At the HSE06 hybrid DFT level, Fe in an interstitial position in monoclinic hafnium(IV) oxide (space group P2₁/c, #14) (lowest-energy configuration for each charge state) (remark: the supercell may bias an open shell's anisotropy; not checked against measurements) shows a lowest eigenvalue of the elastic dipole tensor in charge state +1, with the Fermi level at the VBM (positive for lattice expansion) of 2.1 eV, an intermediate principal double-force moment of the defect (elastic dipole, positive = expansive), charge +1, Fermi level at the top of the valence band of 9.0 eV and a largest elastic dipole eigenvalue at charge +1, Fermi energy at the valence-band maximum (positive if the lattice expands) of 14.2 eV. According to HSE06 hybrid DFT, C-site P paired with Si-site Mg in 4H-carborundum (space group P6₃mc, #186) (lowest-energy configuration for each charge state) (remark: the spin is unsure; not checked against measurements) has a lowest eigenvalue of the elastic dipole tensor in charge state +1, with the Fermi level at the VBM (positive for lattice expansion) of 14.3 eV, an intermediate principal double-force moment of the defect (elastic dipole, positive = expansive), charge +1, Fermi level at the top of the valence band of 29.0 eV and a largest elastic dipole eigenvalue at charge +1, Fermi energy at the valence-band maximum (positive if the lattice expands) of 31.1 eV.